[r²SCAN+rVV10] monoclinic YI4 (No. 12): closest I–I contact distance = 2.68 Å, nearest-neighbour bond length d(Y–I) = 3.02 Å
[r²SCAN] Sr2Au3Al4Sn (P-4m2): average Bader volume of Sr = 18.9 Å3, average Bader volume of Au = 35.4 Å3, average Bader volume of Al = 11.2 Å3, average Bader volume of Sn = 30.3 Å3
[r²SCAN] monoclinic Sr2AuGa (No. 11): bulk modulus K = 36 GPa
[r²SCAN+rVV10] Y8Ge3Te4Se (R-3m): worst-axis ρ_0λ = 33.5 ×10⁻¹⁶ Ω m²
[r²SCAN] tetragonal Ti4PdZn5 (No. 123): Re ε_r at 633 nm wavelength = -2.3, imaginary dielectric function ε_2(633 nm) = 20
[r²SCAN] monoclinic AuAsO3 (No. 12): imaginary dielectric function ε_2 (interband only) at 0.5 eV = 2.4, imaginary dielectric function ε_2 (interband only) at 0.75 eV = 0.92, imaginary dielectric function ε_2 (interband only) at 1 eV = 0.56, imaginary dielectric function ε_2 (interband only) at 1.25 eV = 0.40, imaginary dielectric function ε_2 (interband only) at 1.5 eV = 0.32, imaginary dielectric function ε_2 (interband only) at 2 eV = 0.25
[r²SCAN+rVV10] triclinic C16H12N8S2 (No. 2): formation enthalpy = 0.10 eV per atom
[r²SCAN+rVV10] Pd5IrTe12 (C2/m): occupation n_4d per Pd atom = 9.1, DOS-weighted average of E − E_F over occupied Pd 4d states = -3.96 eV, occupation n_5d per Ir atom = 8.1, DOS-weighted average of E − E_F over occupied Ir 5d states = -2.93 eV, occupation n_5s per Te atom = 1.9, DOS-weighted average of E − E_F over occupied Te 5s states = -11.63 eV
[r²SCAN] Zr2Ti3Co4 (P21/c): main component V_zz of the EFG tensor at Zr = 3.18 ×10²¹ V/m², EFG asymmetry parameter η at the Zr site = 0.35, magnitude of e²qQ/h at the Zr site = 13.5 MHz, highest ν_NQR(Zr) = 3.97 MHz
[r²SCAN+U] rhombohedral MgFe2PdO6 (No. 146): rate of change of the band gap with pressure = 4.3 meV/GPa, calculated slope of E_g versus the natural logarithm of volume = -0.87 eV, calculated dE_g^dir/d ln V = -0.79 eV, volume scaling exponent of the magnetic moment = 0.04, bulk modulus of elasticity = 200 GPa
[r²SCAN+rVV10] tetragonal TiNbSe (No. 129): modulus of rigidity = 45.8 GPa, Young's modulus E = 113 GPa, Poisson ratio (ν) = 0.23, mass density = 6.55 g/cm³, bulk modulus of elasticity = 55.2 GPa, universal anisotropy index (5G_V/G_R + K_V/K_R − 6) = 2.5
[r²SCAN] orthorhombic CrFeRh2 (No. 47): reflection dip wavelength λ_dip = 440 nm, reflectivity at the dip = 63 %
[r²SCAN] trigonal LiRaPO4 (No. 159): E(VB) − E(VB−1) = 0.00 eV
[r²SCAN+rVV10 shifted to the HSE06 gap] monoclinic RbLiPuS3 (No. 11): static index of refraction (electronic only) = 2.28, high-frequency dielectric constant ε_∞ = 5.20, real part of the complex refractive index at 589 nm = 2.42, long-wavelength Δn = 0.349, optical birefringence at 589 nm = 0.490, direct-transition absorption onset at α = 1 × 10⁴ cm⁻¹ = 1.83 eV
[r²SCAN+rVV10] Rb2(HTe)(SeH) (Pm): formation enthalpy = -0.72 eV per atom
[r²SCAN] rhombohedral Li3Mn3VS8 (No. 166): occupation n_3d per Mn atom = 5.2, DOS-weighted average of E − E_F over occupied Mn 3d states = -3.74 eV, occupation n_3d per V atom = 3.6, DOS-weighted average of E − E_F over occupied V 3d states = -2.31 eV, occupation n_3p per S atom = 4.9, DOS-weighted average of E − E_F over occupied S 3p states = -3.41 eV